DFT results

ωB97X-D3(BJ) run on gas-phase oxidative addition Rh(C2H4)(acac) + SiH4 → RhH(C2H4)(SiH3)(acac), acac: acetylacetonate (remark: the bond is only partly broken in the product) finished: Si-H distance (broken bond, in the product) = 1.82 Å, Si-H Mayer bond order (broken bond, in the product) = 0.37, Rh-Si distance (new bond in the product) = 2.29 Å, Rh-Si Mayer bond order (new bond in the product) = 0.84, Rh-H distance (new bond in the product) = 1.57 Å, Rh-H Mayer bond order (new bond in the product) = 0.61